Simulation summary

compound; space group; system; method; remark; result
trigonal Zr₄Si₂CN; P-3m1; -; MACE-MPA-0 (machine-learned potential); without LO-TO splitting; highest-frequency Γ mode without LO–TO splitting 460 cm⁻¹
Ag2CuPSe4; I-4; -; HSE06; -; calculated smallest direct gap 1.461 eV
trigonal B₃P₂Sb; P3m1; +0.5% biaxial strain in the (0001) plane; PET-OMat-S (machine-learned potential); -; "Tr(κ_L)/3 at 300 K 109.0 W/(m·K); κ_L (⊥ c, 300 K) 134.6 W/(m·K); c-axis lattice thermal conductivity at 300 K 57.91 W/(m·K); average κ_L at 300 K (isotopically pure) 122.2 W/(m·K)"
monoclinic SnZrHf₂Se₈; C2/m; -; rVV10; -; minimum optical phonon frequency ω_min at the Γ point (imaginary modes negative) 25.69 cm⁻¹
trigonal Hg₆S₅Se; P31m; -; Stillinger-Weber (force field); -; "shear modulus (VRH average) 23.23 GPa; E_Hill 62.30 GPa; single-crystal elastic constant C11 98.11 GPa; single-crystal elastic constant C12 51.42 GPa; single-crystal elastic constant C13 46.59 GPa; single-crystal elastic constant C33 102.9 GPa"
monoclinic PbSnAu₂Ag₂O₄; C2; -0.5% biaxial strain in the (001) plane; TASK; -; calculated smallest direct gap 1.878 eV
rhombohedral Cd₂Pb₃S₃Te₂; R3m; -; LDA; -; m_h* (harmonic average over directions) 0.461 m₀
tetragonal Ag₂MgGeS₄; I-4; -; r2SCAN; -; "D_calc 4.104 g/cm3; avg. NN distance r_NN 2.338 Å; a 5.747 Å; unit-cell parameter c 10.80 Å; average Ge-site bond length (4 nearest neighbors) 2.229 Å"
trigonal IrSrNaH₆; P3m1; -; HSE06; -; calculated smallest direct gap 4.092 eV
tetragonal MgCu₂GeTe₄; I-4; -; PBEsol0; -; average volume per atom 28 Å³/atom
tetragonal Al₄Cu₄Mo₃V; I4mm; at 16 GPa; PBEsol; -; N(E) within ~0.4 eV of E_F 0.479 states/eV per atom
BaMgPd2Cd2; P-3m1; on the lattice of BaMgPd2Zn2; PBEsol; -; minimum optical phonon frequency ω_min at the Γ point (imaginary modes negative) 46.22 cm⁻¹
Si2N2O; Cmc21; +0.8% biaxial strain in the (100) plane; r2SCAN; -; "minimum optical phonon frequency ω_min at the Γ point (imaginary modes negative) 174.0 cm⁻¹; Tr(κ_L)/3 at 300 K 90.16 W/(m·K); average κ_L at 300 K (isotopically pure) 91.71 W/(m·K)"
orthorhombic HfSr₂Se₄; Pbam; -; PBEsol; -; K_0 48 GPa
trigonal Ga₂V₃HfN₂; P3m1; -; r2SCAN; -; "a 2.990 Å; unit-cell parameter c 12.94 Å; D_calc 8.266 g/cm3; avg. NN distance r_NN 2.204 Å"
trigonal RhNaCs₂Cl₆; P-3m1; -; r2SCAN+D3(BJ)+SOC; -; average volume per atom 28 Å³/atom